DFT results

When Ba2Mg2Sb3 (C2/m) (-0.5% uniaxial strain along [001]) is calculated with hybrid DFT (HSE06), the volume per atom is 34 Å^3/atom.